Boltzmann equation in r2SCAN+rVV10 run on RbCuSe4 [P212121], temperature: 300 finished: mean phonon thermal conductivity κph at 300 K calculated using r2SCAN with van der Waals corrections = 0.72 W/mK, lowest principal lattice thermal conductivity at 300 K from the phonon Boltzmann equation with r2SCAN force constants = 0.44 W/mK, max-to-min anisotropy ratio of the phonon thermal conductivity at 300 K from r²SCAN BTE calculations = 2.92, mean phonon Γ/ω at 300 K (r2SCAN BTE) = 3.61 %, Wigner coherence term as a fraction of the total lattice thermal conductivity at 300 K (r2SCAN, Boltzmann transport) = 14.78 %
r²SCAN run on Cd4OS3 [Pmn2_1, no. 31] finished: atomic volume = 22.7 A^3/atom
strained cells' stresses (r2SCAN) run on AgScSe2 [Fd-3m], temperature: 300, bands: hse06, carriers: holes, doping: 19 finished: AMSET input longitudinal modulus = 102 GPa
r2SCAN+rVV10 run on AuGe2Ir9Sb8Zr10 [Cm, no. 8] finished: bulk modulus K = 163 GPa
HSE06 run on AuCuGa2Te4 [I-4, no. 82] finished: calculated Eg^dir = 0.84 eV
r2SCAN+rVV10 run on AsBaCuSe3 [P-3, no. 147] finished: magnetic moment = 0.00 μB/atom
r²SCAN run on HfN3Ti2 [P-3m1, no. 164] finished: bulk modulus K = 277 GPa
r²SCAN run on O7Sr3W2(001) surface [I4/mmm, no. 139] finished: vacuum work function = 1.68 eV
r²SCAN run on AuCuMgSc [F-43m, no. 216] finished: 300 K resistivity of 8-nm-wide square nanowires calculated with the r²SCAN functional = 21.5 μΩ·cm
isotropic Eliashberg theory in r2SCAN run on AlB2-type vanadium diboride, spin-orbit: if heavy finished: isotropic Migdal–Eliashberg critical temperature = 0.0 K
GGA-PBEsol run on Ca5N6Si2 [C2/m, no. 12] finished: density ρ = 3.12 g/cm³, energy above the lowest-energy combination of other phases = -23 meV atom⁻¹
r2SCAN+rVV10 run on ordered Tl2SiTe2.5Se0.5 [P2_1, no. 4] finished: magnetic moment = 0.00 μB/atom
r²SCAN run on strontium scandate(110) surface [Cmcm, no. 63] finished: γ_surf = 1.11 J/m2
r²SCAN run on LiMgN4WY [P2_1/c, no. 14] finished: ion-clamped dielectric constant = 5.21, lowest optical phonon frequency at Γ = 52 cm^-1, highest Γ-point phonon frequency including LO–TO splitting = 902 cm^-1, average polar-mode frequency ⟨ω⟩ = 294 cm^-1
r2SCAN+rVV10 run on cubic ZrO2 [Fm-3m] finished: formation energy from the elements = -3.76 eV per atom; vs lab value: ZrO2 (phase not stated): formation enthalpy = -1098.2 kJ/mol
HSE06 run on BeMgMo3O8 [P3m1, no. 156] finished: formation energy from the elements = -2.23 eV per atom